Computed values

PET-OMat-S (machine-learned potential) predicts that PbSeSnTe (space group C2) has an energy of mixing from Pb2SeTe and Sn2SeTe in the Pmm2 structure of 1.502 meV/atom.
PBE0 predicts that Sn3PbSe2Te2 (space group Fmm2) (remark: doubtful: it includes the strain energy of another functional's geometry) has an energy of mixing from Pb2SeTe and Sn2SeTe in the Pmm2 structure of -7.386 meV/atom.